We ran r²SCAN+D3(BJ) on In2Ga2STe3 (No. 156) ((0001) biaxial strain, ε = +3%) and found that its lattice parameter along the a axis is 4.207 angstrom, its unit cell dimension c is 16.67 angstrom, its mass density is 5.094 g/cm³, its ⟨dNN⟩ is 2.639 angstrom, its shortest Ga nearest-neighbour distance is 2.435 angstrom and its maximum distance from Ga to its first-shell neighbors is 2.707 angstrom.